First-principles data

According to MVS, orthorhombic LaZn₂GeC in Cmcm, no. 63 (+0.8% isotropic strain within the (001) plane) has a DOS within ~0.2 eV of E_F of 0.428 states/eV per atom.